antipolar Pbca ZrO$_{2}$ (010) slab in vacuum (2 cation layers), orientation given in the axes of a 10.1 × 5.3 × 5.1 Å cell, both faces clean by r²SCAN+rVV10 (remark: not checked against measurements; the film left that phase as it relaxed, and what it became depends on the search) → mean d(M–O_2c) at the surface 1.96 Å, ⟨q$_{Bader}$⟩ of surface O_2c -1.21 e, mean d(M–O_4c) at the surface 2.19 Å, ⟨q$_{Bader}$⟩ of surface O_4c -1.37 e
free-standing (011) slab of polar orthorhombic (Pca21) HfO$_{2}$ with 4 cation layers, polar c axis, OH⁻ groups added to the positive face and H⁺ ions to the negative face, 1 of each per 37 Å² surface cell by r²SCAN+rVV10 (remark: not checked against measurements) → mean cation–O bond length for 2-coordinate O on the negatively polarized surface 2.03 Å, average Bader charge of O bonded to 2 cations at the negative polar face -1.30 e, mean cation–O bond length for 3-coordinate O on the negatively polarized surface 2.11 Å, average Bader charge of O bonded to 3 cations at the negative polar face -1.31 e, ⟨d(M–OH)⟩ for μ_2-OH on the P− face 2.20 Å, mean Bader charge of μ_2-OH on the face at the negative end of the polarization -0.71 e